formula & case & theory & P–Si interatomic distance [angstrom] \\
\hline
gaseous P(SiH3)⁻ & doublet, anion of: (silyl)phosphorus & ωB97X-D3(BJ) & 2.168 \\